DFT results

## Al6 Ni5 O14 (C2/m)
r²SCAN results
E_f: -2.43 eV/atom